[DD-PBE0 on HSE06 geometries] monoclinic HfO2 [P21/c], F-Ti pair (F_O–Ti_Hf), charge 0, spin 1/2, on the O site with 3 Hf at a mean 2.08 Å, about C1 symmetry, nucleus: Hf with 7 O at 2.06 to 2.26 Å, 3.33 Å from the atom with the most spin: atomic spin population (Voronoi partitioning) = 0.001 electrons